{"formula": "monoclinic hafnia", "sg": "P2_1/c", "case": "nearest-neighbor Si_Hf–Vac_O pair, charge -1, spin 1/2, on the O site with 3 Hf at a mean 2.08 Å, about C1 symmetry, nucleus: Hf with 7 O at 2.03 to 2.25 Å, 3.41 Å from the atom with the most spin", "xc": "DFT-HSE06", "remark": "the isotropic part lacks core polarization", "isotropic hyperfine coupling constant of ¹⁷⁷Hf [MHz]": 17.4, "axial part (A∥ − A_iso)/2 of the ¹⁷⁷Hf hyperfine tensor [MHz]": 0.85}